Compound & Symmetry & System & Functional & Remark & Vacuum work function [eV] & expt. \\
\hline
hexagonal Mg3La3PdAu2 & P-62m & (10-10) surface, film 6.7 angstroms in thickness & PBEsol & - & 2.9 & - \\
hexagonal Y3PtAu2In3 & P-62m & (10-10) surface, film 6.6 angstroms in thickness & PBEsol & - & 3.4 & - \\
Ta3Mo4 & I4/mmm & (101) surface, 9.5 Å film & optB88-vdW & - & 3.5 & - \\
hexagonal BaFe2H6 & P6/mmm & (10-11) surface, film 6.2 angstroms in thickness & HSE06 & doubtful & 3.1 & - \\
tetragonal W5Mo & P4/mmm & (101) surface, film 12.0 angstroms in thickness & HSE06 & - & 4.0 & - \\
LiNi2Si & Fm-3m & (110) surface, 9.7 Å film & optB88-vdW & - & 4.0 & - \\
In2Se & - & (001) film, about 9 Å thick, with Li for the outermost In & HSE12s & - & 2.5 & - \\
Ba2ZnAl & R3m & (11-20) surface, 8.9 Å film & LDA & - & 2.8 & - \\
YAg2Al2 & P4/nmm & (110) surface, 8.5 Å film & r2SCAN & - & 4.2 & - \\
tetragonal Y4PtIn3 & P4/mmm & (110) surface, film 12.5 angstroms in thickness & vdW-DF3-opt2 & - & 3.7 & - \\
tetragonal MgIrGe & P4/nmm & (100) surface, film 8.2 angstroms in thickness & TM & - & 4.3 & - \\
SrZn2Ge2 & P4/nmm & (100) surface, 6.5 Å film & LDA & - & 4.2 & - \\
cubic BaB6 & Pm-3m & (311) surface, film 6.4 angstroms in thickness & PBEsol & - & 3.5 & BaB6 (Pm-3m): work function 3.45 eV (Richardson work function, thermionic emission) \\
hcp Ba & P63/mmc & (10-10) surface, 11.3 Å film & HSE03 & - & 2.4 & Ba (Im-3m): work function 2.5 eV (value at 0 K) \\
trigonal La2Ir & P-3m1 & (10-10) surface, film 3.6 angstroms in thickness & MGGAC & - & 3.1 & - \\
orthorhombic YRuSn2 & Cmcm & (001) surface, film 14.7 angstroms in thickness & r2SCAN & - & 4.1 & - \\
PtAg & R-3m & (10-11) surface, 7.2 Å film & HSEsol & - & 5.0 & - \\
orthorhombic W3MoC4 & Imm2 & (100) surface, film 7.2 angstroms in thickness & r2SCAN & - & 4.6 & - \\
epsilon-Cu3Sn & Pmmn & (001) surface, film 9.6 angstroms in thickness & r2SCAN & - & 4.4 & - \\
cubic Sb5Se8 & F-43m & (001) surface, film 5.8 angstroms in thickness & r²SCAN+D4+SOC & - & 4.8 & - \\
tetragonal MoRu2Si & P4/mmm & (110) surface, film 4.0 angstroms in thickness & PBEsol & - & 4.8 & - \\
PtB & - & slab cut parallel to the (11-20) plane, ~9 Å thick & PBEsol & - & 5.2 & - \\
rhombohedral Co3Zn & R-3m & (10-10) surface, film 4.3 angstroms in thickness & HSEsol & - & 4.5 & - \\
orthorhombic ScAlGe & Cmcm & (100) surface, film 9.8 angstroms in thickness & LDA & - & 4.1 & - \\